Calculated properties

Formula, Space group, Case, Method, Calculated smallest valence-to-conduction band gap at the same k-point [eV]
tetragonal Ge2CO2, I-4m2, -2% (001) biaxial strain, HSE06@PBE, 2.852